surface reaction PH(ads) → H(ads) + P(ads) on Rh(100) by RPBE//rev-vdW-DF2 (remark: not checked against measurements) → energy change of the surface reaction, each species adsorbed on its own -0.34 eV